DFT results

formula & space group & case & functional & remark & result & experiment \\
\hline
ordered Cs$_{0.2}$Rb$_{0.8}$I$_{0.2}$Cl$_{0.8}$ & Imm2 & - & r2SCAN & doubtful & hole mass (harmonic mean over directions) 2.067 m_e & - \\
Al$_5$AsN$_2$P$_2$ & I-4m2 & - & PBEsol & - & elastic constant C13 82.81 GPa; elastic constant C33 151.9 GPa; elastic constant C44 62.09 GPa; Poisson's ratio (Hill average) 0.280; Vickers hardness (empirical estimate) 8.907 GPa; longitudinal speed of sound in a polycrystal 7.884 km/s & - \\
Sn5STe4 & R-3m & - & MACE-MPA-0 (machine-learned potential) & - & bulk modulus 40 GPa & - \\
MgRhCu2 & P4/mmm & - & r2SCAN & - & calculated band gap 0.00 eV & - \\
AlB & R-3m & - & PBEsol & - & resistivity times mean free path, ρλ (in the basal plane) 7.409 10⁻¹⁶ Ω m²; resistivity times mean free path, ρλ (along c) 8.291 10⁻¹⁶ Ω m² & - \\
RuV$_2$ & P4/mmm & - & GAM & - & volume 13.4 Å³/atom & - \\
kesterite Ag$_2$GeS$_4$Zn & I-4 & - & r2SCAN & - & formation energy -0.50 eV/atom & Ag2GeS4Zn (phase not stated): formation enthalpy -449.2 kJ/mol, or -0.582 eV/atom (298.15 K, from equilibrium with GeS, GeS2 and ZnS, extrapolated from about 500 K, EMF of galvanic cells) \\
CaRuO3 & Cmcm & - & PBEsol+DMFT & - & largest lasting moment of a d shell in the paramagnet 1.543 μB; largest instantaneous moment of a d shell 1.979 μB & - \\
infinite-layer CaCuO$_2$ & - & - & HSE06 & - & density of states within about 0.2 eV of the Fermi level 0.139 states/eV per atom & - \\
ordered AgAlSe$_{1.5}$Te$_{0.5}$ & C2 & -2% isotropic strain within the (001) plane & PBEsol & - & energy relative to the unstrained cell 4.353 meV/atom; mean in-plane stress, positive in tension -1.366 GPa & - \\
PbSSe$_3$Zn$_3$ & Cm & using the HgZn$_3$SSe$_3$ cell parameters & r2SCAN & without LO-TO splitting & highest zone-center phonon 335 cm-1 & - \\
F$_6$HgInMo & P312 & - & PET-OMat-S (machine-learned potential) & - & volume 23.7 Å³/atom & - \\